Simulation summary

According to HSE03, EuS [Fm-3m, #225] has a net moment of 3.50 μB per atom. As measured, it has a saturation moment per atom of 3.44 μB (NaCl type, 0 K).
According to rev-vdW-DF2, a two-dimensional (2D) nanosheet of SnBiSbTe4 [R3m, #160] (2 layers) has a mean distance to the nearest neighbour of 3.092 Å, a height between the outermost atoms of 25.21 Å and a mean spacing of the layers of 14.02 Å.
At the LDA level, a two-dimensional (2D) nanosheet of Sb2SeTe2 [R3m, #160] (3 layers) (remark: doubtful) shows an ionization potential of 5.52 eV.
At the PBEsol level, KLaSiCO6 [Pmn21] shows a mean distance from Si to its 3 nearest neighbours of 1.576 Å.
At the rev-vdW-DF2 level, a sheet of Ge2SSe [P21/m] (4 layers) (remark: doubtful) shows a cleavage energy of 0.43 J/m².
According to PBE+D3(BJ), Hf3S4Se2 [Cm, #8] has a volume of 22.5 Å³ per atom.
According to HSE06, the (10-10) surface of Na3Cl2I [P-3m1] (11.0 Å film) has a computed band gap of 4.11 eV.
At the HSE06@PBE level, a two-dimensional (2D) nanosheet of In2PBr [Pmn2_1, #31] (2 layers) (remark: doubtful: the k-points may have missed a band edge, or a crossing of bands) shows an ionization potential of 5.94 eV.
According to PBE+D3, a two-dimensional (2D) nanosheet of GaSe has an electron affinity of 3.90 eV.
At the LDA level, AlBNP [P3m1, #156] shows a computed widest gap near the Fermi level of 0.571 eV and a computed gap between filled and empty levels of 0.571 eV.
According to PBEsol, the (10-10) surface plane of AuCuIn2 [P-3m1, #164] (7.3 Å film) has a surface energy of 0.83 J/m².
At the LDA level, L12 Ni3Fe [Pm-3m, #221] shows a lattice constant a of 3.447 Å, a density of 9.402 g/cm³, a mean distance to the nearest neighbour of 2.437 Å and a shortest distance between two atoms of 2.437 Å. Measurements on Ni3Fe (Pm-3m) find a = 3.54 Å (L1_2).
According to PBEsol, a film, in (001) orientation, of MoCo2B4 (about 12 Å thick) has a work function of 5.15 eV.
At the r²SCAN level, P substituting for Si (site 4 of 7) in GeSi7 [Pm] (14.3% P) shows a lattice constant a of 6.208 Å, a lattice constant b of 3.847 Å, a lattice constant c of 6.696 Å, a mean distance from the doped site to its 4 nearest neighbours of 2.339 Å and a change in volume per atom of -1.969 %.
At the r²SCAN level, In2Al2Se5S [C2, #5] shows a computed band gap of 0.92 eV.
At the PBE level, the (11-20) surface plane of GeSi3 [R3m, #160] (7.8 Å film, hydrogen-capped) shows a computed smallest direct gap of 1.218 eV.
According to HSE06, the (10-10) surface plane of 4H-SiC [P6_3mc, #186] (10.7 Å film, hydrogen-capped) has an ionization potential of 5.59 eV.
According to PBEsol+D3(BJ)+SOC, LiGeSi [R3m, #160] has a density of states within about 0.2 eV of the Fermi level of 0.288 states/eV per atom and a mean Fermi velocity of 7.585 10⁵ m/s.
According to PBE, a substitutional Pb impurity at the Sb site (site 1 of 3) in a sheet of BiSb3Se2Te4 (1 in 6) has a work function of 5.09 eV.
According to r2SCAN+rVV10, a substitutional As impurity at the Te site (next to 3 W) in WMoTe4 [P-6m2, #187] (1 in 16) has a substitution energy of 0.64 eV.
At the r2SCAN+D3(BJ)-ATM level, a two-dimensional (2D) nanosheet of Ga2TeSe [R3m, #160] (4 layers) (remark: doubtful) shows an electron affinity of 3.65 eV.
At the PBEsol level, fcc Ti shows a computed band gap of 0.00 eV. Measurements on Ti (P63/mmc) find a band gap of 0 eV (a metal, no gap).
At the PBEsol level, the (100) surface of Mg3Zn2O5 [C2/m] (17.3 Å film) shows an electron affinity of 3.94 eV.
At the PW91 level, the (010) surface plane of MgHf2O5 [Cmcm, #63] (10.3 Å film) shows a computed band gap of 3.55 eV.